Computed values

At the r²SCAN+rVV10 level, a slab model of the monoclinic Hf0.5Zr0.5O2 (100) surface (P21/c, free-standing, 6 cation layers) (1 additional O incorporated as peroxide at each surface, cell area 27 Å², Hf and Zr on alternating atomic planes) (remark: not checked against measurements; rough) shows an E(triplet) − E(singlet) of 3.4 eV.